{"formula": "amorphous In-Zn-O (In:Zn = 5:1) containing one interstitial O2 molecule", "xc": "r2SCAN", "remark": "a learned potential made the glass; not checked against measurements, and a related check on crystals missed", "standard deviation over sites beside voids of the effective correlation energy U [eV]": 0.34}